Calculated properties

HfAg2Zn9 [R-3m] | r2SCAN meta-GGA | ε′(633 nm): 3.7 | imaginary permittivity ε″ at 633 nm: 26
intermetallic Y3Pt2Ag [Cmmm] | r2SCAN meta-GGA | ε′(633 nm): -3.6 | imaginary permittivity ε″ at 633 nm: 8.8
intermetallic Y2HfPd9 [P4/mmm] | r2SCAN meta-GGA | ε′(633 nm): 27 | imaginary permittivity ε″ at 633 nm: 23
barium vanadium phosphide BaVP [P4/nmm] | r2SCAN+rVV10 | ε′(633 nm): 3.5 | imaginary permittivity ε″ at 633 nm: 11